First-principles data

| Formula | Symmetry | System | Method | Remark | Result | measured |
|---|---|---|---|---|---|---|
| triclinic Pd4Cu5Si | #2 | (02-1) surface plane | DFT (r2SCAN) | - | electron work function 4.87 eV | - |
| trigonal LiGeSbTe3 | #156 | - | r²SCAN+rVV10 | - | bulk modulus 37 GPa | - |
| monoclinic Sm(IO3)3 | #14 | (011) surface plane | DFT (r2SCAN) | - | surface energy σ 0.40 J m⁻² | - |
| rhombohedral Li3BaMnN3 | #148 | - | DFT (r2SCAN) | - | maximum atomic magnetic moment μ_max 1.79 Bohr magnetons; μ_0M_s 0.00 T | - |
| monoclinic Ti5N2 | #15 | (11-1) surface plane | r²SCAN+rVV10 | - | surface energy σ 2.64 J m⁻² | - |
| orthorhombic ordered CdTe0.75Se0.25 | #25 | - | HSE06+D3 | - | E_form -0.52 eV/atom | - |
| inverse perovskite Ti3InN | - | - | DFT (r2SCAN) | - | maximum atomic magnetic moment μ_max 0.38 Bohr magnetons; μ_0M_s 0.00 T; magnitude of the spin polarisation of the Fermi-level density of states 0.00 %; ferromagnetic stabilization energy relative to the lowest competing magnetic order -14 meV per magnetic atom | - |
| monoclinic AgHgGaS3 | #8 | neutral silver vacancy (V_Ag), Ag-rich | DFT (r2SCAN) | - | E_form 0.69 eV | - |
| monoclinic K16Bi7InCl40 | #8 | - | HSEsol | - | mean atomic volume 26.8 A^3/atom | - |
| orthorhombic Y3Cu2 | #65 | (101) surface plane | DFT (r2SCAN) | - | surface energy σ 1.17 J m⁻² | - |
| orthorhombic KLuMgSe3 | #63 | - | DFT (r2SCAN) | - | theoretical density 4.69 g/cm^3; decomposition energy ΔEd (compound minus competing phases) 57 meV atom⁻¹; cohesion energy 4.17 eV/atom | - |
| Ca5Al6O14 | Cmc21 | - | DFT (r2SCAN) | - | calculated bandgap energy 4.99 eV | - |
| monoclinic InGa2Te3 | #12 | (20-1) surface plane | r²SCAN+rVV10 | - | electron affinity (semilocal DFT) 3.81 eV; semilocal ionisation potential IP = E_vac − EV 5.08 eV | - |
| tetragonal LaPd2Al2 | #129 | (201) surface plane | DFT (r2SCAN) | - | electron work function 3.57 eV | - |
| orthorhombic Rh3Cd2Sn | #65 | (010) surface plane | DFT (r2SCAN) | - | surface energy σ 1.34 J m⁻² | - |
| Ta4MoC4 | I4/m | compare: mixture | RPBE | - | V0 (RPBE) 12.17 A^3/atom; formation energy computed using the RPBE functional -0.519 eV/atom | - |
| hexagonal Hf4AlC3 | #194 | (10-10) surface plane | DFT (r2SCAN) | - | surface energy σ 2.14 J m⁻² | - |
| tetragonal Al4C2SeS | #82 | copper-on-aluminum substitution (Cu_Al) | the study of a defect (r²SCAN, against HSE06's band edges) | - | defect formation energy E_f (EF at midgap, most favorable chemical potentials) 3.47 eV | - |
| monoclinic Ga4SnS7 | #7 | - | r²SCAN+rVV10 | - | E_form -0.78 eV/atom | - |
| TbAl3 | R-3m | - | DFT (r2SCAN) | 4f moments left out | magnetization M 0.00 μ_B/atom | - |
| rhombohedral NbSeF9 | #146 | - | r²SCAN+rVV10 | - | E_form -2.68 eV/atom | - |
| rhombohedral Sc4S | #166 | - | DFT (r2SCAN) | - | mean atomic volume 22.8 A^3/atom | - |
| orthorhombic Mn2Fe3Al3 | #71 | - | DFT (r2SCAN) | - | bulk modulus 118 GPa | - |
| orthorhombic SbAsS3 | #62 | - | r²SCAN+rVV10 | - | calculated bandgap energy 0.82 eV | SbAsS3 (amorphous): optical gap = 1.87 eV (film, 298 K, indirect allowed Tauc fit, after 532 nm laser illumination, optical transmission) |